r2SCAN gives wurtzite ZnO with Li on 8.33% of the cation sites and Y on 8.33% of the cation sites (stress-free, one quasi-random Zn40Li4Y4O48 cell) (remark: the same calculation in r2SCAN+rVV10 missed its lab check) an ε_∞,⊥ of 4.09 and a high-frequency dielectric constant parallel to the c axis of 4.12.